Compound & Symmetry & Case & Method & Remark & Isotropic ¹⁹³Ir hyperfine coupling a [MHz] \\
\hline
α-alumina & - & Ir-for-Al substitution ($\mathrm{Ir_{Al}}$), charge +3, spin 3/2, about C3 symmetry, nucleus: Ir with 6 O at 1.87 to 1.94 Å, part of the defect and with the most spin & DD-PBE0 on HSE06 geometries & transition-metal guests' couplings missed their lab check; much of the isotropic part may be the PAW potential's error; the PAW potential made test molecules' isotropic parts too large; the orbital term is left out, and may be large; the isotropic part lacks core polarization & -84.7 \\
wurtzite zinc oxide & P6$_3$mc & Ir-for-Zn substitution ($\mathrm{Ir_{Zn}}$), charge +1, spin 1, about Cs symmetry, nucleus: Ir with 5 O at 2.01 to 2.14 Å, part of the defect and with the most spin & PBEsol on HSE06 geometries & transition-metal guests' couplings missed their lab check; much of the isotropic part may be the PAW potential's error; the PAW potential made test molecules' isotropic parts too large; the orbital term is left out, and may be large; the isotropic part lacks core polarization & -1.84 \\